MS1 gives MgCdNb2S7 [C2, no. 5] (remark: doubtful: the cell and its end members may not have kept one structure) a ΔH_mix relative to Mg2Nb2S7 (C2/m) and Cd2Nb2S7 (C2/m) of 8.632 meV per atom.